Simulation summary

crystal, space group, system, functional, remark, result
alpha-cristobalite SiO2 (101) surface carrying 4.9 × 10¹⁴ single silanols/cm², -, "band of the Si-O stretch of O bonded to Si and Y (the higher in wavenumber of 2 such; one mode per cell) at the reacting site before the step Y-O-H* + HfCl4 → Y-O-HfCl3* + HCl (earlier: YCp3 binds at O-H and loses Cp as CpH, then H2O replaces the grafted group's Cp with OH, releasing CpH (twice)), 1.6 nm² surface cell", rev-vdW-DF2, "not checked against measurements; one OH had gained or lost an atom beforehand, which the equation doesn't show", "infrared intensity (per cell, field normal to the surface) 320 km/mol"
GaAs, -, "S-for-As substitution neighboring a C-for-As substitution, charge 0, Cs symmetry, local vibrational mode: the 2nd highest of 3", RPBE at r2SCAN's lattice, -, "harmonic wavenumber (64-site cell, one k-point) 574 cm-1"
wurtzite AlN, P63mc, "Li on Al's site next to interstitial H, charge +1, spin 1, about Cs symmetry, nucleus: Al with 4 N at 1.86 to 1.94 Å and 1 Li at 2.54 Å, 1.94 Å from the atom with the most spin, mean of 2 alike", HSE, the ground state is unsure; the isotropic part lacks core polarization, isotropic ²⁷Al hyperfine coupling a -12.0 MHz; axial ²⁷Al hyperfine coupling b (A∥ = a + 2b) 0.96 MHz
gaseous SnCl4(PH3), -, name: tetrachloro(phosphine)tin, CCSD(T)//ωB97X-D3(BJ), not checked against measurements, vertical ionization energy 10.64 eV; vertical electron affinity 1.20 eV; adiabatic electron affinity (the anion is in loosely held pieces) 2.43 eV; anion vertical detachment energy (the anion is in loosely held pieces) 3.64 eV
β-Ga2O3, "C2/m, No. 12", "Tc-for-Ga substitution, charge +3, spin 1/2, on the Ga site with 4 O at a mean 1.84 Å, about Cs symmetry, nucleus: Ga with 6 O at 1.87 to 2.18 Å, 3.35 Å from the atom with the most spin", HSE, the isotropic part lacks core polarization, principal ⁶⁹Ga hyperfine value (smallest in size) 7.67 MHz; principal ⁶⁹Ga hyperfine value (middle in size) 8.06 MHz; principal ⁶⁹Ga hyperfine value (largest in size) 11.7 MHz
non-crystalline Ga-Zn oxide of metal composition Ga:Zn = 2:1, -, "Zn atom (bonded to 4 O at 1.92 to 2.06 Å), pristine, quenched model 7", LAK on r2SCAN geometries, such values missed their lab check; a learned potential made the glass, quadrupole coupling C_Q of ⁶⁷Zn 17.0 MHz
product complex of the gas-phase ligand exchange PtH2(MeCp)(CH3) + AlH3 → PtH3(MeCp) + AlH2(CH3), -, total electron spin 0, ωB97X-D3(BJ), -, Pt-C distance (bond that the reaction breaks) 3.84 Å; Pt-C Mayer bond order (bond that the reaction breaks) 0.00; Al-H distance (bond that the reaction breaks) 3.66 Å; Al-H Mayer bond order (bond that the reaction breaks) 0.00; Pt-H distance (bond that the reaction forms) 1.56 Å; Pt-H Mayer bond order (bond that the reaction forms) 0.83
"O2 adsorption on GaN(10-10) bearing Ga–NH2 and N–H terminations, one per top atom", -, "non-dissociative adsorption, θ = 1.01 nm⁻²", HSE06-D3//r2SCAN+rVV10, not checked against measurements, adsorption energy (negative if bound) -0.10 eV
gas-phase dissociative electron attachment e⁻ + BMe2(OSiMe3) → BMe(OSiMe3) + CH3⁻, -, -, CCSD(T)//ωB97X-D3(BJ), not checked against measurements, thermochemical threshold energy at 0 K 4.25 eV
transition state of the gas-phase oxidative addition Rh(C2H4)(acac) + N2H4 → Rh(C2H4)(acac)(NH2)2, -, singlet path; acac: acetylacetonate, ωB97X-D3(BJ), spin-contaminated, magnitude of the imaginary frequency 1268 cm-1; total Hirshfeld charge on the first reactant's atoms -0.04 e; magnitude of the net spin population on the first reactant's atoms 0.42
cubic OsAl, "Pm-3m, No. 221", "free-standing (110) nanofilm (thickness 0.85 nm), number of atomic layers: 4, T: 300 K, transport axis: [001]", RPBE on rescaled r2SCAN geometries, not checked against measurements, ballistic conductance per width 11.6 G₀/nm; ballistic conductance per cross-sectional area 1.04 ×10¹⁵ S/m²; ratio to the bulk's ballistic conductance per area 0.848; ratio to the bulk's conductivity (at the same constant relaxation time) 0.652
non-crystalline In-Ga oxide of metal composition In:Ga = 2:1, -, metal atom (of those within 4 Å) whose 1s level changes most at an O vacancy (charge +2), LAK on r2SCAN geometries, such values missed their lab check; a learned potential made the glass; some sites aren't minima in HSE06; some sites include a lasting rearrangement of the glass, size of the quadrupole coupling C_Q of ⁷¹Ga (mean over 14 sites where that is Ga) 21.7 MHz; size of the quadrupole coupling C_Q of ⁷¹Ga (lowest of 14 sites where that is Ga) 9.1 MHz; size of the quadrupole coupling C_Q of ⁷¹Ga (highest of 14 sites where that is Ga) 33.1 MHz; scatter (1σ) of the size of the quadrupole coupling C_Q of ⁷¹Ga (over 14 sites where that is Ga) 7.3 MHz
cubic In4AsP3, "P-43m, No. 215", "interstitial Ni atom, ordered alloy", r2SCAN+rVV10, -, "distance from the Ni atom to its nearest neighbour, P (charge +1) 2.27 Å"
corundum (Al2O3), -, "Zn-for-Al substitution neighboring a C-for-Al substitution, charge +1, spin 1/2, about C1 symmetry, nucleus: Al with 6 O at 1.86 to 1.96 Å, 1.91 Å from the atom with the most spin", DD-PBE0 on HSE06 geometries, -, quadrupole coupling eQVzz/h of ²⁷Al 1.85 MHz; net spin on the atom (in its Voronoi cell) -0.006 electrons
a shorted capacitor of wurtzite Al0.86Sc0.14N (0001) between WSi2(110) electrodes, -, "8 cation planes thick, ordered alloy with zigzag chains of the rarer cation, tetragonal WSi2 strained to fit the film, abrupt single-domain model", r2SCAN+rVV10, not checked against measurements, lower principal strain of the electrode to fit the film (positive if tensile) 6.6 %; higher principal strain of the electrode to fit the film (positive if tensile) 7.7 %
GaP (space group F-43m) doped with 7.7×10²⁰ cm⁻³ Se occupying 3.12% of the P sublattice, -, "non-SOC calculation, ordered array of neutral impurities, host at its undoped r2SCAN lattice constants", LAK on r2SCAN geometries, the same calculation in HSE06 missed its lab check, calculated change in the band gap on doping (between the host-like band edges) -0.002 eV
"slab of W(110) with preadsorbed O (0.50 ML, 2×1 pattern, threefold hollow positions) and 14.2 Cl atoms subsequently adsorbed per nm²", -, 1.13 nm² supercell, RPBE//r2SCAN+rVV10, "a rebuilt layer, which a real surface needn't reach; r2SCAN+rVV10 missed its lab check on level shifts", work function 5.44 eV; change in work function from the unmodified surface 0.60 eV
"HfO2 (polar orthorhombic, No. 29) doped with La on 3.12% of cation sites and H on 1.56% of anion sites", -, "zero external stress, one special quasi-random Hf31LaO63H cell, domain-wall-free switching with interchange of the spacer and polar layers", GGA-PBEsol, not checked against measurements, "energy of the reversed state relative to the start, with the dopants left in place 14.3 meV per formula unit; spontaneous polarization (half the charge switched along c) 52.4 μC/cm²"
amorphous In-Ga-Zn oxide (In:Ga:Zn = 1:4:1), -, "In atom (bonded to 5 O; 3.10 Å from the defect) at interstitial H (charge -1; as a hydroxyl; nearest metals Ga at 2.4 Å, Ga at 2.5 Å, Ga at 2.6 Å, Ga at 3.0 Å and In at 3.1 Å)", r²SCAN, "not checked against measurements; a learned potential made the glass; metals trap two of the electrons, and in HSE06 such forms are almost never as stable as charge +1; without the cell's charged background, about 0.2 eV higher per unit of positive charge; with the core hole its sign may differ", initial-state In 1s binding-energy shift (relative to its element's mean in the defect-free film) 0.00 eV; initial-state In 1s binding-energy shift (relative to the same atom without the defect) 0.13 eV
wurtzite Zn0.67Mg0.33O with Li on 4.17% of the cation sites and compensating vacancies on 2.08% of the O sites, -, "stress-free, one quasi-random Zn30Mg16Li2O47 cell, lowest unconstrained path found for polarization reversal in 48 formula units", DFT-LDA, not checked against measurements; its saddle is one of uniform reversal, switching barrier 40.9 meV per formula unit
"bare, unpassivated (001) surface of the monoclinic polymorph of HfO2", -, "surface Hf atom (bonded to 4 O, and to 2 O of the adsorbate; 0.9 Å below the adsorbate-free surface's top heavy atom) beside intact adsorbed RuO4, areal coverage of 0.95 per square nanometer", PBEsol ΔSCF on r2SCAN+rVV10 geometries, "its lab check passed, but had no case like this; the surface is metastable, as it has a lower form; its calibration, in a metal, may not carry over; a bond of the surface opens; less sure for a transition metal in a compound", "core-level Hf 4f7/2 binding energy (from the vacuum level of the adsorbate-free surface, calibrated to one measured line) 21.71 eV"
"O-covered Mo(110) (0.50 ML, threefold sites, 2×1)", -, "C atom (bonded to 3 H and N; one of 4 alike) of intact adsorbed Hf(NEtMe)4, areal coverage of 0.55 per square nanometer", r2SCAN on r2SCAN+rVV10 geometries, "at best metastable, as a reacted form is lower", "Bader charge of C (ground state) 0.27 e; Bader charge of C (with the core hole, counting its charge) -0.82 e; adsorbate's gain of Bader electrons with the core hole (which overstates the charge transfer) 0.42; range of the initial-state C 1s shifts over the like atoms (highest less lowest) 0.40 eV"
cubic BN (F-43m) with a 3.12% O fraction on the N sublattice (2.7×10²¹ cm⁻³), -, "non-SOC calculation, ordered array of neutral impurities, host at its undoped r2SCAN lattice constants", TASK on r2SCAN geometries, not checked against measurements, Fermi level above the conduction band edge (undoped host with as many electrons in jellium) 0.790 eV
non-crystalline In-Zn oxide of metal composition In:Zn = 2:1, -, "In atom (bonded to 5 O at 2.03 to 2.23 Å), pristine, quenched model 5", r2SCAN with semicore states, "such values missed their lab check, which had only other elements; a learned potential made the glass", quadrupole coupling C_Q of ¹¹⁵In -239 MHz
"HfO2, tetragonal, S.G. P42/nmc, cation sites 3.12% Ca and 6.25% Ta", -, "zero pressure, one Hf29Ta2CaO64 SQS", HSE, "the same calculation in r2SCAN+rVV10 missed its lab check; the tetragonal cell is distorted, and is tetragonal only on average", mean static permittivity (at fixed strain) 28.1; lowest principal static permittivity (at fixed strain) 22.8; middle principal static permittivity (at fixed strain) 29.7; highest principal static permittivity (at fixed strain) 31.8
"(Mg, Sb) co-doped rutile TiO2 with 1 Mg and 2 Sb on Ti sites in 16 formula units", -, "stress-free Cm structure, most stable atomic arrangement found", r2SCAN+rVV10, not checked against measurements; the rutile cell can't hold a distortion that may lower it; its symmetry isn't settled, mean bond length of Ti 1.954 Å; shortest bond of Ti 1.850 Å; effective coordination number of Ti 5.9; largest displacement of Ti from its ideal site 0.11 Å; mean bond length of Sb 1.973 Å; shortest bond of Sb 1.939 Å
reaction N2H4* → 2 NH2* on Rh(211) precovered with 1.7 hfac per nm², -, "1.78 nm² cell, hfac: hexafluoroacetylacetonate", optB88-vdW//rev-vdW-DF2, the same calculation in rev-vdW-DF2 missed its lab check on clean surfaces' barriers; the layer has a lower arrangement that the search missed; the search may have missed a lower arrangement of the layer; the clean surface's cell may differ in width, "energy of the transition state less that on the clean surface, both relative to the gas -0.46 eV"
outward diffusion of N at the Si/Ti-terminated C54-TiSi2(131) surface, -, "axes a < b < c, 1.4 N atoms/nm², from its most stable site up to 2.15 Å deep to that on the surface", rev-vdW-DF2, not checked against measurements, overall barrier (without zero-point energy) 0.00 eV; zero-point correction to the barrier -0.02 eV; rate prefactor (300 °C) 6.3e+12 s⁻¹
oxidation of the Si-Si bond in the Si(OH)3-Si(SiH3)2GeH3 cluster (a model for SiGe) by CH3C(O)OOH in aqueous medium, -, "microsolvated by 3 additional H2O, c(etchant) = 1 mol/L, oxidation in multiple steps", r2SCAN-D4/SMD//B3LYP-D4, this method missed its lab check; the change with temperature is unreliable, "log10 of the Eyring rate per bond in s⁻¹ (80 °C, 1 mol/L of etchant) 2.7"
non-crystalline In–Ga–Zn oxide with [In]:[Ga]:[Zn] = 2:1:1, -, "O atom (bonded to 2 In, 1 Ga and 1 Zn; 2.70 Å from the defect) at an O vacancy (charge +2; the missing O was bonded to 2 Ga and 1 Zn; nearest metals Ga at 1.8 Å, Zn at 1.9 Å, Ga at 2.7 Å, Ga at 2.7 Å and Ga at 3.4 Å)", r²SCAN, "not checked against measurements; a learned potential made the glass; without the cell's charged background, about 0.2 eV higher per unit of positive charge; with the core hole its sign may differ", initial-state O 1s binding-energy shift (relative to its element's mean in the defect-free film) 0.67 eV; initial-state O 1s binding-energy shift (relative to the same atom without the defect) 0.41 eV
hexagonal Ru, "P6_3/mmc, No. 194", "Ti-F complex (substitutional Ti and off-center substitutional F on two Ru sites), 96-site supercell, pair separation 3.44 Å, lattice-site separation 3.79 Å, 2 common host neighbors, F coordinated by 3 Ru", r²SCAN, "this method missed its lab check on indium's pairs in Cu and Ag; may include binding to the vacancy beside F; the interaction reaches far, so further shells and periodic images may matter", binding energy (positive if they attract) -0.072 eV
amorphous Y2O3 network, -, "reaction Y-O + NH3 → Y-NH2 + H-O of one molecule with one Y-O bond, reacting bond 2.33 Å, picked for a low product, attacked Y CN(O) = 7, leaving O CN(Y) = 4, angles to the bond 103°/132°/139°", rev-vdW-DF2 on r2SCAN+rVV10 geometries, not checked against measurements; a learned potential made the glass; other bonds change too; the search is unsure in glasses with a metal; includes a lasting rearrangement of the glass, energy of the molecule beside the bond before it reacts (relative to the free gas and the empty glass) 0.34 eV